crystal; space group; functional; result
RbCsNa2SeS; Imm2; r2SCAN; "lowest optical phonon at the zone centre (negative if imaginary) 46.16 cm⁻¹; mean electronic relative permittivity 3.542; long-wavelength refractive index (mean over directions) 1.882"
BaScGa intermetallic; P4/nmm; PBEsol; lowest optical phonon at the zone centre (negative if imaginary) 63.30 cm⁻¹